According to r2SCAN+rVV10, the reaction Se-Se + HCl → Se-Cl + H-Se of one molecule with one Se-Se bond in amorphous GeSe2 (at one 2.34 Å bond picked for a low transition state and for a low product, with the attacked Se bonded to 1 Se and 1 Ge, and the leaving Se to 1 Se and 1 Ge at an angle of 101° to the bond) (remark: a learned potential made the glass; the attacked bond doesn't fully break) has a calculated HOMO–LUMO gap of the product cell at Γ of 1.22 eV.
According to GGA-PBEsol, a vacancy–Mo defect pair (Va_Ag–Mo_Ag) in fcc silver (at the global minimum of its migration energy profile) (remark: a rival form or path lies close; this method missed its lab check) has an algebraically smallest eigenvalue of Pij, the elastic dipole tensor (positive if the crystal expands) of -3.9 eV, a middle principal value of the elastic dipole tensor Pij (positive = expands the crystal) of -3.8 eV and a highest principal component of the elastic dipole tensor, P_max (positive for expansion of the host) of -3.8 eV.
At the r2SCAN with semicore states level, a Ga atom (bonded to 5 O at 1.87 to 2.13 Å) in amorphous mixed oxide of indium, gallium and zinc in the atomic proportions 1:4:1 (pristine, quenched model 5) (remark: such values missed their lab check; a learned potential made the glass) shows a ⁷¹Ga C_Q of -14.7 MHz.
At the r²SCAN level, substitutional Sb on the Y site in cubic yttrium oxide in Ia-3 (6-coordinate Y site, mean Y–O bond length 2.28 Å, spin-only moments 1 μB (charge +1) and 0 μB (charge 0)) (remark: one charge is never the lowest (negative U); such values missed their lab check) shows an E_rel (q = +1, from the q = 0 geometry) of 1.25 eV, an electron–phonon coupling strength (Huang–Rhys factor) in charge state +1, from the geometry of charge state 0 of 33, a ħΩ (charge +1, +1/0 configuration coordinate) of 33 meV, an E_rel (q = 0, from the q = +1 geometry) of 1.31 eV, an electron–phonon coupling strength (Huang–Rhys factor) in charge state 0, from the geometry of charge state +1 of 35 and a ħΩ (charge 0, +1/0 configuration coordinate) of 33 meV.
At the HSE06 on r2SCAN geometries level, the nearest metal to an H on metal at an O vacancy holding one H (charge -1; with two electrons trapped on metals) in amorphous mixed oxide of indium, gallium and zinc in the atomic proportions 5:1:3 (remark: such values missed their lab check; a learned potential made the glass; most sites may ionize in a larger cell; most sites are probably less stable than at charge +1) shows a ⁶⁷Zn QCC magnitude (C_Q), avg. of 10 sites where the metal is Zn of 15.2 MHz, an unsigned ⁶⁷Zn QCC (C_Q), min. over 10 Zn sites of 9.3 MHz, a highest absolute value of C_Q(⁶⁷Zn) across 10 Zn-occupied sites of 21.2 MHz, a 1σ dispersion in the magnitude of C_Q (e²qQ/h) for ⁶⁷Zn over 10 zinc sites of 4.4 MHz, a mean magnitude of the nuclear quadrupole coupling constant C_Q of ⁶⁷Zn over the 7 sites bonded to 3 O and 1 H of 16.2 MHz and a mean magnitude of the nuclear quadrupole coupling constant C_Q of ⁶⁷Zn over the 3 sites bonded to 4 O and 1 H of 12.9 MHz.
According to RPBE//r2SCAN+rVV10, the ligand transfer F* + CH3COOH → CH3COO* + HF, which hands CH3COO to a top Zr atom (originally bonded to 6 F) on (100) face of β-ZrF4 (A = 1.54 nm² per surface cell) (remark: not checked against measurements; the product has a lower form) has a ΔE_rxn (separated reactants → separated products) of 1.23 eV and a desorption energy (E_des) of the gas-phase product of 0.34 eV.
According to RPBE//r2SCAN+rVV10, the reaction Si-H* + WCl5 → Si-WCl4* + HCl (ligand exchange on a hydrogen-ended surface) on H/Si(100)-(2×1) with one H at each end of every dimer (lateral cell size 1.18 nm²) (remark: not checked against measurements) has an E(pre-reaction complex) − E(surface) − E(gas-phase reactant) of 0.49 eV, a ΔE_rxn (separated reactants → separated products) of 0.80 eV, a reaction energy ΔE from non-interacting reactants to adsorbed products, desorption not included of 1.40 eV and a desorption energy E_des of the gaseous product of -0.60 eV.
According to LAK on r2SCAN geometries, an O atom (bonded to 2 In and 2 Ga; 3.50 Å from the defect) at an O vacancy (charge +2; the missing O was bonded to 2 In and 2 Ga; nearest metals In at 1.8 Å, Ga at 2.1 Å, In at 2.2 Å, Ga at 2.6 Å and Ga at 3.4 Å) in non-crystalline In-Ga oxide of metal composition In:Ga = 2:1 (remark: such values missed their lab check; a learned potential made the glass; includes a lasting rearrangement of the glass) has a ¹⁷O quadrupole coupling C_Q (eQV_zz/h) of -2.95 MHz.
According to r2SCAN+rVV10, a bilayer of MoSiGeN4 (N-Si-N-Mo-N-Ge-N from the bottom) sliding from AbBcBbA BaAcAaB to AbBcBbA CbBaBbC stacking (registry given bottom first, anions in caps) (remark: not checked against measurements) has a lone-MoSiGeN4-layer potential step magnitude on this lattice of 0.527 V, a change in the electrostatic potential step (top vacuum minus bottom vacuum) of 86.3 mV, a switchable 2D polarisation (half the magnitude of the change in vertical dipole per unit area) of 0.382 pC/m, an interlayer binding energy (in AbBcBbA BaAcAaB stacking) of 29.58 meV/Å², a sliding barrier (out of AbBcBbA BaAcAaB stacking) of 44.70 meV per unit cell and a sliding barrier per area (out of AbBcBbA BaAcAaB stacking) of 5.963 meV/Å².
At the PBEsol ΔSCF on HSE06+D3(BJ) geometries level, an Al atom (bonded to 4 O at 1.68 to 1.84 Å; 1.7 Å from the defect's centre; 2.4 Å into the amorphous Al2O3 from the interface) at an O dangling bond (backed by two Al) (charge -1; 1.5 Å into the amorphous Al2O3 from the interface) in a stack of monolayer WSe2 capped with amorphous Al2O3 (remark: atoms' shifts narrowly missed their lab check; one small model of the interface; the frozen core made Al's shifts 12% off in test molecules) shows an Al 2p chemical shift from the average binding energy in the bulk-like region of the amorphous Al2O3 in the absence of the defect of -0.73 eV, an initial-state term of the Al 2p XPS chemical shift, measured from the mean peak position within the amorphous Al2O3 layer of the model without the defect of -0.76 eV and a final-state contribution to the Al 2p core-level shift relative to the mean line inside defect-free amorphous Al2O3 of 0.03 eV.
At the r2SCAN+rVV10 level, the (010) surface of orthorhombic ZrO2 in space group Pbcn (No. 60) (in H2O at Δμ = -1.0 eV (reference: free H2O molecule at 0 K), lowest-γ termination found) (remark: not checked against measurements; the Pbcn crystal isn't quite a minimum) shows a surface water coverage of 7.7 H2O per nm².
According to RPBE, Pt_3 supported on the 0.5 ML (2×1) phase of O chemisorbed in the threefold hollows of W(110) (without surface reaction) (remark: the same calculation in r2SCAN+rVV10 missed its lab check; rests on an intact structure that is metastable against reacting with the surface) has an E(heaped or upright) − E(flat-lying) of 1.65 eV.
According to r²SCAN, hydrogen interstitial (H_i) in a-In-W-Zn-O with In:W:Zn = 3:1:2 (realization no. 6 of the 155-atom cell) (remark: a learned potential made the glass; not checked against measurements; the RPA puts such levels lower in energy) has a (+1/-1) CTL below the CBM (minimum-energy site for each charge, hydridic H only at -1) of -0.29 eV and an EC − ε(+1/-1) with each charge state at its lowest-energy site of 0.10 eV.
According to DD-r2SCAN, substitutional Ni on the Sn site in rutile tin dioxide in P4_2/mnm (total spin moment of 1 μB in the +1 charge state and 0 μB in the 0 charge state) has a ΔQ (+1/0) of 2.89 amu^½ Å and a largest atomic displacement between the +1 and 0 charge states of 0.15 Å.
At the r2SCAN ΔSCF level, C on O's site next to Ga on Hf's site in HfZrO4 in Pc (polar orthorhombic phase, Hf and Zr in alternate (001) planes, charge -3, on the O site with 2 Hf at 2.12 to 2.24 Å and 2 Zr at 2.15 to 2.26 Å, atom: Zr with 6 O at 2.11 to 2.30 Å and 1 C at 2.15 Å, 2.2 Å from the defect) (remark: such values missed their lab check, which had only other elements) shows a binding-energy shift of the Zr 3d photoemission peak from its position in the defect-free material of -1.73 eV, an initial-state Zr 3d binding-energy shift with respect to the pristine crystal of -1.33 eV and a screening contribution to the Zr 3d binding-energy shift with respect to the pristine crystal of -0.40 eV.
At the rev-vdW-DF2 level, Mo(CH2CHCH2)4* dissociation into Mo(CH2CHCH2)3* and CH2CHCH2* on O-precovered Mo(110) (11.4 O/nm²) (lateral cell area: 1.75 nm²) (remark: the layer has a lower arrangement that the search missed) shows a length of the breaking Mo-C bond in the transition state of 3.11 Å, a rigid-slab imaginary frequency at the first-order saddle point, given as a positive number of 126 1/cm, a q_ads(TS), net Bader charge of -0.44 e and an E_ZPE(TS) − E_ZPE(IS) of -0.23 eV.
According to rev-vdW-DF2, the reaction AlCl3* → AlCl2* + Cl* on Al-terminated Al3Ti(110) precovered with 3.6 CH3CH(CH3)O per nm² (1.4 nm² cell) (remark: this method missed its lab check on clean surfaces' barriers; the layer rearranges into a higher form than its reference, and a lower one may exist; an adsorbed state may be short-lived; no saddle was found on the path) has an activation energy along the proposed path, from the adsorbed reactant of 0.14 eV.
According to HSE, an O vacancy near the interface of amorphous Al2O3 on β-Ga2O3(-201) (1.1 Å into the amorphous Al2O3 from interface 1, at a site bonded to 3 Al) (remark: one site in one model; not converged with the cell's size; a lower structure may be missing; this method missed its lab check) has a charge transition level (CTL) +2/0 with the β-Ga2O3 VBM set to zero of 3.57 eV, a transition level below conduction band of β-Ga2O3 (+2/0) of 0.63 eV, a (+2/0) charge transition level above the VBM of amorphous Al2O3 of 2.89 eV and a trap level (+2/0) below EC of a-Al2O3 of 2.55 eV.
According to r2SCAN+rVV10//rev-vdW-DF2, the reaction Si2Cl6* → 2 SiCl3* on Si-terminated TaSi2(10-12) precovered with 6.5 CH3 per nm² (1.53 nm² cell) (remark: the same calculation in rev-vdW-DF2 missed its lab check on clean surfaces' barriers; the surface itself rearranges; the barrier may be too low, as DFT didn't follow the whole path) has a barrier height from the adsorbed reactant to the transition state of 2.49 eV and a transition-state energy referenced to the vapor-phase reactant of 1.92 eV.
According to r2SCAN-D4//ωB97X-D3(BJ), the bimolecular gas-phase exchange PtF6 + SiH2I2 → PtF5I + SiH2FI (remark: not checked against measurements; DFT didn't confirm the whole path; strong spin-orbit coupling is left out) has a H(TS) − H(separated reactants) at 298 K for triplet step 2 of 2 of -131.9 kJ/mol.
According to RPBE on rescaled r2SCAN geometries, a freestanding 1.03-nm-thick (0001)-oriented thin film of Al3Pd2 in P-3m1 (10 atomic layers, Al termination top and bottom, bulk-truncated d12(Al–Pd) = 1.02 Å) (remark: this method missed its lab check on elements' work functions) has a work function of 4.05 eV.
According to GGA-PBEsol, Mg_3 cluster on TiN(111) with F at 100% of the next-layer N sites (best structure from the search, no reaction with the substrate) (remark: the same calculation in r2SCAN+rVV10 missed its lab check; an idealized termination) has a cluster binding energy per atom vs. separated adatoms on the surface (positive = bound) of 0.47 eV, a binding energy of one atom to the rest of the adsorbed cluster, relative to an isolated adatom (positive if bound) of 0.84 eV, an E_form per atom (vs. bulk metal) of 1.21 eV and an E_bind per atom, free-atom reference (positive = stable) of 0.51 eV.
At the optB88-vdW//rev-vdW-DF2 level, SiH2CH3 on the Ni-precovered (7.8 atoms nm⁻²), Ni/Si-terminated NiSi(111) surface (lateral cell area: 1.16 nm²) (remark: the same calculation in rev-vdW-DF2 missed its lab check on clean surfaces; a bond is so stretched that an adsorbate may be little more than its pieces; an adsorbed state may be short-lived) shows a formation energy E_f with respect to gaseous CH4, SiH4 and H2 of -1.43 eV and a shift in adsorption energy vs. the clean surface (positive if weaker) of -0.68 eV.
According to RPBE + harmonic transition-state theory on rescaled r2SCAN geometries and vibrations, O migration by the interstitial mechanism in Ti3SiC2 in P63/mmc (at rest O takes a site of C and pushes that atom out, in the slowest direction, along [001]) (remark: not checked against measurements; the lowest interstitial has a host atom off its site, which may take a high barrier to reach; most of the impurity would be trapped at vacancies, so a measured diffusivity would be lower; reaching this path from the most stable site may cost more) has a base-10 logarithm of the diffusivity D (m²/s) at 100 °C of -72.6, a base-10 logarithm of the diffusivity D (m²/s) at 400 °C of -42.8, a base-10 logarithm of the diffusivity D (m²/s) at 800 °C of -29.0, an apparent activation energy of the diffusion coefficient at 400 °C of 4.94 eV and a log10 D0 (D0 in m²/s, T = 400 °C) of -5.8.
According to RPBE on r2SCAN+rVV10 geometries, a shorted metal-ferroelectric-metal structure of Pca2_1 HfO2(001) with Mo(110) as top and bottom electrodes (8 cation planes thick, bcc Mo strained to fit the film, abrupt single-domain model, polarization counted from cubic fluorite, with 1/2 O added and 1/2 H added for each outermost cation at its top interface, polarized toward the top interface) (remark: not checked against measurements) has a change in electron barrier height at the top interface relative to the stoichiometric interface of -0.60 eV.
According to HSE, interstitial Ni in GaAl3P4 in P-43m (an ordered alloy) (remark: a lower state may be missing; less sure for a partly filled d or f shell; this method missed its lab check) has a charge-state transition level (+1/0) referenced to the VBM of 1.10 eV and a charge-state transition level (+1/0) under the CBM of 1.20 eV.
At the r²SCAN level, InSb (space group F-43m) doped with 4.5×10²⁰ cm⁻³ Sn occupying 3.12% of the Sb sublattice (ordered doping with neutral centers, lattice parameters constrained to undoped r2SCAN+rVV10 values, excluding spin-orbit coupling) (remark: the same calculation in HSE06 missed its lab check) shows a calculated bandgap shift of the undoped host with the same number of holes and a uniform compensating background of 0.004 eV, an optical band gap widening (undoped host, same hole concentration, jellium background) of 0.407 eV, a hole optical effective mass (undoped host, same hole concentration, jellium background) of 0.377 m₀ and a bare plasma frequency ωp of the pristine host at equal hole density in a uniform neutralising background of 1.28 eV.
At the r²SCAN level, an As vacancy with extra O near the As-terminated In0.5Ga0.5As(001)/Al2O3 interface (1.1 Å into the In0.5Ga0.5As from its upper (001) interface with Al2O3, arsenic-terminated (interface 1)) (remark: one site in one model; includes a wider rearrangement of the stack; not checked against measurements) shows a dissociation energy for release of a free O atom, defect charge q = -1 in both initial and final states of 7.48 eV.
According to r2SCAN+rVV10//rev-vdW-DF2, CH3CH(CH3)NC(CH2)NCH(CH3)CH3 on the Al/Cu-terminated η2-CuAl(001) surface, with a the longest and b the shortest cell axis (remark: the same calculation in rev-vdW-DF2 missed its lab check) has a formation energy E_f with respect to gaseous CH4, NH3 and H2 of 5.89 eV.
At the r²SCAN level, an O atom (bonded to 3 In; 3.19 Å from the defect) at interstitial H (charge +1; as a hydroxyl; nearest metals In at 2.5 Å, In at 2.5 Å, Ga at 2.5 Å, Ga at 2.5 Å and In at 2.9 Å) in amorphous mixed oxide of indium, gallium and zinc in the atomic proportions 2:1:1 (remark: not checked against measurements; a learned potential made the glass; without the cell's charged background, about 0.2 eV higher per unit of positive charge; with the core hole its sign may differ) shows an O 1s XPS binding energy shift (initial-state approximation) referenced to the mean of all O sites in the defect-free film of -0.38 eV and a change in the atom's initial-state O 1s binding energy on introducing the defect of 0.06 eV.
At the ωB97X-D3(BJ) level, the gas-phase protonolysis TS for Nb(OH)2Cl3 + H2O → Nb(OH)3Cl2 + HCl (on the singlet surface) shows an unsigned imaginary frequency νi of 364 1/cm and a sum of Hirshfeld atomic charges Σq over the fragment from reactant 1 of 0.06 e.
At the PBEsol on r2SCAN geometries level, vacancy-assisted Cu migration in ZrSi2 (zirconium disilicide) in Cmcm (Si-site substitution with a V_Si partner, c < a < b setting) (remark: not checked against measurements) shows a solute–vacancy binding energy (positive = attractive) of -0.24 eV.